Calculated properties

[r2SCAN+rVV10] beryllium substituting for aluminum at the 180-degree domain wall on (21-30) in wurtzite AlN, an IDB* with a kink every 2½ cells, whose step moves those kinks, charge -1, one defect per 82 Å² of wall: shortest bond of Be (at its best place at the wall) = 1.80 Å, Bader charge of Be (at its best place at the wall) = 1.73 e, shortest bond of Be (in its preferred domain) = 1.82 Å, Bader charge of Be (in its preferred domain) = 1.73 e